DFT results

Q: What does harmonic transition-state theory on r2SCAN+rVV10//rev-vdW-DF2 give for the reaction 2 NH* → NH2* + N* on Hf/N-terminated HfN(100) (remark: the same calculation in rev-vdW-DF2 missed its lab check on barriers; the program warned about an electronic state; a lower minimum lies just before the saddle)?
A: The log10 of the forward rate constant in s⁻¹ at 200 °C, per site at unit coverages is 4.6, the log10 of the forward rate constant in s⁻¹ at 300 °C, per site at unit coverages is 5.8 and the log10 of the forward rate constant in s⁻¹ at 400 °C, per site at unit coverages is 6.7.

Q: What does harmonic transition-state theory on RPBE//rev-vdW-DF2 give for IrF* → Ir* + F* on O-precovered Ir(111) (7.8 O/nm²) (periodic surface cell of 1.03 square nanometres) (remark: the barrier may be too high, as the path starts above the reactants' lowest state)?
A: The 200 °C forward rate constant, log10(k/s⁻¹) is 0.7, the 300 °C forward rate constant, log10(k/s⁻¹) is 2.7, the 400 °C forward rate constant, log10(k/s⁻¹) is 4.2 and the log10 of the backward rate constant in site⁻¹ s⁻¹ at 300 °C and unit coverages is 4.5.

Task: estimate the harmonic transition-state theory on r2SCAN+rVV10//rev-vdW-DF2 result for the reaction Cu(Me-amd)* + H* → Cu* + HMe-amd* on Cu(111) (HMe-amd: N,N'-dimethylacetamidine, Me-amd: N,N'-dimethylacetamidinate) (remark: the same calculation in rev-vdW-DF2 missed its lab check on barriers; the saddle is only one stage's, and another may be higher; DFT didn't follow the whole path).
Answer: log10 of the forward rate constant in s⁻¹ at 200 °C, per site at unit coverages 4.1, log10 of the forward rate constant in s⁻¹ at 300 °C, per site at unit coverages 5.8, log10 of the forward rate constant in s⁻¹ at 400 °C, per site at unit coverages 7.0 and log10 of the backward rate constant in site⁻¹ s⁻¹ at 300 °C and unit coverages 8.4

Q: What does harmonic transition-state theory on rev-vdW-DF2 give for SiHOC(CH<sub>3</sub>)(CHC(CH<sub>3</sub>)(O))* → acac* + SiH* on Mo(110) (acac: acetylacetonate) (remark: this method missed its lab check on barriers)?
A: The 200 °C forward rate constant, log10(k/s⁻¹) is 12.6, the 300 °C forward rate constant, log10(k/s⁻¹) is 12.6, the 400 °C forward rate constant, log10(k/s⁻¹) is 12.7 and the log10 of the backward rate constant in site⁻¹ s⁻¹ at 300 °C and unit coverages is 5.4.

Task: estimate the harmonic transition-state theory on r2SCAN+rVV10//rev-vdW-DF2 result for the surface reaction cyclo[C(CHCH<sub>3</sub>)CHCHCHCH](ads) → cyclo[C(CHCH<sub>2</sub>)CHCHCHCH](ads) + H(ads) on Ni(111) (remark: the same calculation in rev-vdW-DF2 missed its lab check on barriers).
Answer: 200 °C forward rate constant, log10(k/s⁻¹) 9.6, 300 °C forward rate constant, log10(k/s⁻¹) 10.1, 400 °C forward rate constant, log10(k/s⁻¹) 10.6, log10 of the backward rate constant in site⁻¹ s⁻¹ at 300 °C and unit coverages 5.9 and log10 of the fraction of gas-phase collisions with the surface that lead to reaction at 300 °C 0.0

Q: What does harmonic transition-state theory on r2SCAN+rVV10//rev-vdW-DF2 give for SiClI<sub>2</sub>* → SiClI* + I* on C49 TiSi<sub>2</sub>(021) (Si-terminated, a < c < b setting) (remark: the same calculation in rev-vdW-DF2 missed its lab check on barriers; the surface itself rearranges; an adsorbate has partly split; the barrier may be far too high, as the path may not begin at the reactant's lowest pose)?
A: The 200 °C forward rate constant, log10(k/s⁻¹) is 8.9, the 300 °C forward rate constant, log10(k/s⁻¹) is 9.7 and the 400 °C forward rate constant, log10(k/s⁻¹) is 10.2.

Q: What does harmonic transition-state theory on RPBE//rev-vdW-DF2 give for the reaction NO* → N* + O* on Mo/N-terminated β-Mo2N(001)?
A: The 200 °C forward rate constant, log10(k/s⁻¹) is 10.0, the 300 °C forward rate constant, log10(k/s⁻¹) is 10.5, the 400 °C forward rate constant, log10(k/s⁻¹) is 11.0 and the log10 of the backward rate constant in site⁻¹ s⁻¹ at 300 °C and unit coverages is -5.5.

Task: estimate the harmonic transition-state theory on rev-vdW-DF2 result for cyclo[CH(SiH<sub>3</sub>)CHCHCHCH]* decomposition to (Cp)* and SiH<sub>3</sub>* over Si-terminated TiSi(210) (indexed with b < c < a) (remark: this method missed its lab check on barriers).
Answer: 200 °C forward rate constant, log10(k/s⁻¹) 9.2, 300 °C forward rate constant, log10(k/s⁻¹) 10.0, 400 °C forward rate constant, log10(k/s⁻¹) 10.5, log10 of the backward rate constant in site⁻¹ s⁻¹ at 300 °C and unit coverages 4.4 and log10 of the fraction of gas-phase collisions with the surface that lead to reaction at 300 °C 0.0

Q: What does harmonic transition-state theory on RPBE//rev-vdW-DF2 give for Me-amd* + SiCl<sub>2</sub>* formation from SiCl<sub>2</sub>N(C(CH<sub>3</sub>)(NCH<sub>3</sub>))(CH<sub>3</sub>)* on (110)-oriented, Ru/Si-terminated RuSi in its CsCl-type phase (Me-amd: N,N'-dimethylacetamidinate)?
A: The 200 °C forward rate constant, log10(k/s⁻¹) is 7.6, the 300 °C forward rate constant, log10(k/s⁻¹) is 8.5 and the 400 °C forward rate constant, log10(k/s⁻¹) is 9.1.

Q: What does harmonic transition-state theory on RPBE//rev-vdW-DF2 give for the reaction AlBrI2* → AlI2* + Br* on Al-terminated Al3Ta(110)?
A: The 200 °C forward rate constant, log10(k/s⁻¹) is 9.5, the 300 °C forward rate constant, log10(k/s⁻¹) is 10.1, the 400 °C forward rate constant, log10(k/s⁻¹) is 10.4, the log10 of the backward rate constant in site⁻¹ s⁻¹ at 300 °C and unit coverages is 11.4 and the log10 of the fraction of gas-phase collisions with the surface that lead to reaction at 300 °C is 0.0.

Task: estimate the harmonic transition-state theory on RPBE//rev-vdW-DF2 result for the reaction cyclo[C(C)CCHCHCHCH]* + O* → cyclo[C(C)CCCHCHCH]* + OH* on Ru(10-15).
Answer: log10 of the forward rate constant in s⁻¹ at 200 °C, per site at unit coverages -6.2, log10 of the forward rate constant in s⁻¹ at 300 °C, per site at unit coverages -2.8, log10 of the forward rate constant in s⁻¹ at 400 °C, per site at unit coverages -0.5 and log10 of the backward rate constant in site⁻¹ s⁻¹ at 300 °C and unit coverages 2.8

Q: What does harmonic transition-state theory on r2SCAN+rVV10//rev-vdW-DF2 give for CHNH<sub>2</sub>(ads) → CNH<sub>2</sub>(ads) + H(ads) on Si-terminated CoSi<sub>2</sub>(111) (remark: the same calculation in rev-vdW-DF2 missed its lab check on barriers)?
A: The 200 °C forward rate constant, log10(k/s⁻¹) is 5.9, the 300 °C forward rate constant, log10(k/s⁻¹) is 7.3, the 400 °C forward rate constant, log10(k/s⁻¹) is 8.3 and the log10 of the backward rate constant in site⁻¹ s⁻¹ at 300 °C and unit coverages is 5.2.

Q: What does harmonic transition-state theory on r2SCAN+rVV10//rev-vdW-DF2 give for the reaction SiClOCH(CH2N(CH3)2)(CH3)* → dmap* + SiCl* on Ni/Si-terminated NiSi(111) (dmap: 1-dimethylamino-2-propoxide) (remark: the same calculation in rev-vdW-DF2 missed its lab check on barriers; the saddle has no imaginary mode on a rigid slab; the barrier may be too low, as DFT didn't follow the whole path)?
A: The 200 °C forward rate constant, log10(k/s⁻¹) is 10.3, the 300 °C forward rate constant, log10(k/s⁻¹) is 10.7, the 400 °C forward rate constant, log10(k/s⁻¹) is 11.0 and the log10 of the backward rate constant in site⁻¹ s⁻¹ at 300 °C and unit coverages is 4.7.

Task: estimate the harmonic transition-state theory on r2SCAN+rVV10//rev-vdW-DF2 result for δ-Ni<sub>2</sub>Si(100) (axes b < a < c), Ni-terminated: cyclo[CCHCHCHCH]* → cyclo[CCCHCHCH]* + H* (remark: the same calculation in rev-vdW-DF2 missed its lab check on barriers).
Answer: 200 °C forward rate constant, log10(k/s⁻¹) 6.1, 300 °C forward rate constant, log10(k/s⁻¹) 7.4, 400 °C forward rate constant, log10(k/s⁻¹) 8.4 and log10 of the backward rate constant in site⁻¹ s⁻¹ at 300 °C and unit coverages 7.9

Q: What does harmonic transition-state theory on rev-vdW-DF2 give for the surface reaction RhCl<sub>2</sub>_ads → RhCl_ads + Cl_ads on single-crystal Rh(111) (remark: this method missed its lab check on barriers)?
A: The 200 °C forward rate constant, log10(k/s⁻¹) is 9.2, the 300 °C forward rate constant, log10(k/s⁻¹) is 9.8, the 400 °C forward rate constant, log10(k/s⁻¹) is 10.2 and the log10 of the backward rate constant in site⁻¹ s⁻¹ at 300 °C and unit coverages is 11.4.

Task: estimate the harmonic transition-state theory on RPBE//rev-vdW-DF2 result for dissociation of adsorbed SiH<sub>2</sub>N(CH<sub>3</sub>)<sub>2</sub> into SiHN(CH<sub>3</sub>)<sub>2</sub>* and H* on Si-terminated t-MoSi<sub>2</sub>(112) (tetragonal).
Answer: 200 °C forward rate constant, log10(k/s⁻¹) 7.3, 300 °C forward rate constant, log10(k/s⁻¹) 8.4 and 400 °C forward rate constant, log10(k/s⁻¹) 9.1